DFT results

formula	space group	system	functional	remark	result
Ta5NbC6	P-3m1, no. 164	neutral vacant C site (Va_C) (site 2 of 3), 48-atom cell, from the pure elements	r2SCAN-L	doubtful: it includes the strain energy of another functional's geometry	formation energy 0.8 eV
Na5CuO2Te	P4/mmm, no. 123	I-for-Te substitution (I_Te), 1 in 4	HSE06 hybrid DFT	doubtful: it includes the strain energy of another functional's geometry	ΔE_sub 0.8 eV
CeY3S6 (010) surface	P21/m, no. 11	3.9 Å film	HSE06 hybrid DFT	-	magnetic moment per atom 0.1 μ_B/atom
Sn4Ge4Se7S	P1, no. 1	-	rev-vdW-DF2	-	mixing energy relative to SnGeS2 and SnGeSe2 in the P21/c structure 2.062 meV/atom
MgRh4Zn2Ge	P4/mmm, no. 123	-	r2SCAN meta-GGA	-	average volume per atom 14 Å^3/atom
Zr3Ti3GeSi2	P-62m	(10-10) surface, 12.2 Å film	MGGAC	-	D(E) averaged from about 0.2 eV below to about 0.2 eV above EF 0.838 states/eV per atom
Sr3Ag2Ga7	C2/m, no. 12	neutral vacant Ga site (Va_Ga) (7-fold site), 36-atom cell, from the pure elements	TM	doubtful: it includes the strain energy of another functional's geometry	formation energy 1.4 eV
Sr5Ag2In	Fmmm, no. 69	neutral vacant In site (Va_In), 32-atom cell	optB88-vdW	-	D(E) averaged from about 0.4 eV below to about 0.4 eV above EF 0.824 states/eV per atom
Pt	-	(111)-cut slab, about 9 Å thick, with Co for the outermost Pt	HSE06 hybrid DFT	doubtful: the cells may be in different spin or electronic states, so their differences needn't come from the stated change	D(E) averaged from about 0.2 eV below to about 0.2 eV above EF 0.412 states/eV per atom; spin polarisation near the Fermi level -31.85 %; maximum local spin moment 2.336 μB
AgCu6	R-3, no. 148	Zn-for-Ag substitution (Zn_Ag), 1 in 4	WC	-	D(E) averaged from about 0.4 eV below to about 0.4 eV above EF 0.285 states/eV per atom
HgIn2Se2Te2	C2, no. 5	Ga-for-In substitution (Ga_In) (site 1 of 2), 1 in 10	PBEsol+D3	doubtful: it includes the strain energy of another functional's geometry	ΔE_sub -0.2 eV
Ba2Ag3ZnAl4	P-4m2, no. 115	neutral antisite Zn on the Al sublattice (Zn_Al) (site 3 of 3), 30-atom cell, from the pure elements	r2SCAN meta-GGA	-	formation energy -0.1 eV
Mn2ZrGe2 (100) surface	I4/mmm, no. 139	5.6 Å film	r2SCAN meta-GGA	-	workfunction 4.5 eV
Pd2AsSe	P21/c, no. 14	neutral Se interstitial (Se_i), 32-atom cell, from the pure elements	GGA-PBEsol	-	formation energy 1.9 eV
CoAg	P-3m1	(10-10) surface, 4.7 Å film	r2SCAN meta-GGA	-	magnetic moment per atom 1.0 μ_B/atom
CuCd2GaTeS3	Cm	-	PET-OMat-S (machine-learned potential)	-	average volume per atom 25 Å^3/atom
ordered Hg0.25Zn0.75Te	Pm, no. 6	neutral vacant Te site (Va_Te) (site 3 of 4), 32-atom cell, from the pure elements	HSE06 hybrid DFT	doubtful: it includes the strain energy of another functional's geometry	formation energy 2.1 eV
Mg4Pt2InAl	P-6m2	(11-20) surface, 11.2 Å film	SG4	-	workfunction 4.2 eV
TaIrCu3Ni	R3m, no. 160	-	HSE06 hybrid DFT	-	bulk modulus B0 230 GPa
WNi2	-	(110)-cut slab, about 11 Å thick ({111} on the underlying cubic axes)	SOGGA	-	workfunction 5.1 eV
Al2SnI4Br2	P1, no. 1	-	Hartree-Fock	doubtful: it includes the strain energy of another functional's geometry	mixing energy relative to Al2SnI6 and Al2SnBr6 in the R3 structure -9.374 meV/atom
Ta8Nb	I4/mmm	neutral Nb-on-Ta antisite (next to 8 Ta), 27-atom cell, Nb-rich	HSE06 hybrid DFT	doubtful: it includes the strain energy of another functional's geometry	formation energy 0.0 eV
Ba8SrPt4	P-1	neutral Ba vacancy (site 1 of 4), 26-atom cell	optPBE-vdW	-	D(E) averaged from about 0.4 eV below to about 0.4 eV above EF 0.732 states/eV per atom
Co4Ni3Ag	P-4m2	-	GGA-PBEsol	-	D(E) averaged from about 0.4 eV below to about 0.4 eV above EF 1.134 states/eV per atom; spin polarisation near the Fermi level -63.22 %; maximum local spin moment 1.720 μB